Computed values

With r2SCAN+D3(BJ), we obtain for CdGa2SnO6 (P-3m1, no. 164) a ΔH_f of -1.76 eV per atom.